Simulation summary

formula; symmetry; theory; remark; excess enthalpy over a mechanical mixture of P-3m1 VTe2 and P-3m1 VSe2 [meV atom⁻¹]
ordered VTe0.5Se1.5; P-3m1, #164; LDA; doubtful: it includes the strain energy of another functional's geometry; -0.822